1. TiPtPb [No. 216], with the lattice vectors of HfPtPb: DD-RSH-CAM theoretical VBM–CBM gap 0.77 eV